DFT results

| Formula | Symmetry | System | Functional | Remark | Result |
|---|---|---|---|---|---|
| Fe3Pd2Pt2Ni2 | Cm, monoclinic | - | EAM (force field) | - | polycrystalline shear wave velocity 1.805 km s⁻¹; elastic Debye temperature θD 260.9 K |
| Mn2Ge | P63/mmc, hexagonal | substitutional Ga impurity at the Ge site (Ga_{Ge}), substituted fraction x = 1/12 | r²SCAN | - | electronic DOS in a window of about ±0.4 eV centered on the Fermi energy 0.579 states/eV per atom; spin polarization near the Fermi level -24.04 %; net magnetic moment of the simulation cell (spin only) 76.93 μB; maximum site-projected spin moment 3.445 μB |
| Pd3Au4Bi | I4/mmm, tetragonal | substitutional Pt impurity at the Pd site (Pt_{Pd}) (next to 8 Au and 4 Pd), substituted fraction x = 1/15 | GGA-PBEsol | - | electronic DOS in a window of about ±0.4 eV centered on the Fermi energy 0.469 states/eV per atom |
| ZrTiSi | P31m | neutral Zr vacancy, 27-atom cell, from the pure elements | LAK | doubtful: it includes the strain energy of another functional's geometry | formation enthalpy 4.76 eV |
| Ra2SrPtO6 | Fm-3m, cubic | (110) facet, slab thickness = 6.1 Å | mBEEF | doubtful: it includes the strain energy of another functional's geometry | specific surface energy 0.88 J/m^2 |
| CsAgPSe3 | P21/c | neutral Se vacancy (site 2 of 3), 24-atom cell, from the pure elements | r²SCAN | - | formation enthalpy 1.03 eV |
| MgLi2SiSe4 | I-42m, tetragonal | - | optB88-vdW | - | compression modulus 38 GPa |
| La2Zr2O5Te2 | I4/mmm | (101) surface, 12.2 Å film | r²SCAN+D3(BJ)-ATM | - | calculated lowest direct bandgap 1.406 eV |
| Ba2YB2O6Cl | P21/m, monoclinic | substitutional Sr impurity at the Y site (Sr_{Y}), substituted fraction x = 1/4 | HSEsol | - | calculated widest DOS gap near the Fermi level EF 5.193 eV; calculated occupied-unoccupied gap 0.227 eV; net magnetic moment of the simulation cell (spin only) 1 μB; maximum site-projected spin moment 0.105 μB |
| Cu3Sn2Bi | P63/mmc, hexagonal | substitutional Sb impurity at the Sn site (Sb_{Sn}), substituted fraction x = 1/12 | r²SCAN | - | electronic DOS in a window of about ±0.4 eV centered on the Fermi energy 0.389 states/eV per atom |
| Ag3Al5 | P2/m, monoclinic | neutral Al vacancy (V_{Al}) (next to 3 Ag and 9 Al), 32 atoms/cell | GGA-PBEsol | - | electronic DOS in a window of about ±0.4 eV centered on the Fermi energy 0.327 states/eV per atom |
| NbFeS5 | P21/m | sheet, 1 layer | rVV10 | - | magnetization M 0.22 μB per atom |
| Hf10In3Sb3 | P-62m, hexagonal | neutral O at an interstitial site (O_{i}), pure-element reservoirs, 32-atom supercell | HSE | doubtful: it includes the strain energy of another functional's geometry | formation enthalpy -4.77 eV |
| VNb2TaC4 | P4/mmm, tetragonal | substitutional W impurity at the Nb site (W_{Nb}), substituted fraction x = 1/8 | OFR2 | doubtful: the cells may differ in a second way, such as a distortion that only some of them made, so their differences needn't come from the stated change | electronic DOS in a window of about ±0.4 eV centered on the Fermi energy 0.452 states/eV per atom |
| HfTiNi2 | P21/m | (100) surface, 4.7 Å film | r²SCAN | - | E_vac − EF 3.96 eV |
| TiMoMn4 | F-43m, cubic | substitutional Sc impurity at the Ti site (Sc_{Ti}), substituted fraction x = 1/4 | GGA-PBEsol | - | electronic DOS in a window of about ±0.4 eV centered on the Fermi energy 1.437 states/eV per atom |